Task: estimate the DFT (PBEsol) result for CdPb3Se3Te (space group R3m, no. 160).
Answer: elastic modulus C13 15.05 GPa, elastic modulus C33 20.01 GPa, elastic modulus C44 12.53 GPa, isotropic Poisson ratio (VRH) 0.333, speed of sound (longitudinal, polycrystalline) 2.320 km/s and transverse wave speed c_T in a polycrystalline solid 1.160 km/s

Q: What does SevenNet-0 (machine-learned potential) give for BeCdSn2SbAs3 (space group Cm, no. 8) (-3.6% biaxial strain in the (001) plane)?
A: The average volume per atom is 27 Å³/atom.

Task: estimate the MS0 result for ordered In0.25Ga0.25Al0.5P (space group P-42m, no. 111).
Answer: average volume per atom 22 Å³/atom

Task: estimate the DFT (PBEsol) result for Li4NBr (space group R-3m, no. 166).
Answer: bulk modulus 40 GPa